Calculated properties

| Formula | Symmetry | System | Theory | Remark | Result |
|---|---|---|---|---|---|
| α-Al2O3 | R-3c | Mg on Al's site next to a vacancy of Al, in its lowest form at each charge | DD-r2SCAN | the pair may not be bound; not checked against measurements | charge-state transition level (2-/3-) referenced to the VBM 2.95 eV; rate of change with pressure of ET − EV for the (-2/-3) level 8 meV/GPa; pressure coefficient of the (-2/-3) transition level relative to the conduction band, as depth below the CBM 43 meV/GPa |
| 4H-SiC | - | fluorine–silicon defect pair (Fᵢ–Si_C), quasi-cubic C site, spin moment 0 μB in charge state +3 and 1 μB in charge state +2 | DFT (r2SCAN) | one charge is never the lowest (negative U); this method missed its lab check | charge-state transition level (3+/2+) referenced to the VBM 0.56 eV; charge-state transition level (3+/2+) under the CBM 2.05 eV |